Calculated properties

Task: estimate the GGA-PBEsol result for the (001) facet of monoclinic ordered FeGe0.5Si0.5 in P21 (4.5 Å thick film).
Answer: ⟨dNN⟩ 2.313 Å, geometric slab thickness excluding atomic radii 3.849 Å and shortest interatomic distance d_min 2.295 Å

Task: estimate the GGA-PBEsol result for the (010) surface of Ta3Mo2 in Fmmm (6.9 Å film).
Answer: ⟨dNN⟩ 2.725 Å, geometric slab thickness excluding atomic radii 4.583 Å and shortest interatomic distance d_min 2.666 Å

Task: estimate the GGA-PBEsol result for the (110) facet of orthorhombic CoSbO4 in Imma (8.4 Å thick film).
Answer: ⟨dNN⟩ 1.891 Å, geometric slab thickness excluding atomic radii 6.606 Å and shortest interatomic distance d_min 1.812 Å

Q: What does GGA-PBEsol give for the (010) facet of monoclinic NiCoGeSi in P21/m (4.9 Å thick film)?
A: The ⟨dNN⟩ is 2.249 Å, the geometric slab thickness excluding atomic radii is 3.214 Å and the shortest interatomic distance d_min is 2.213 Å.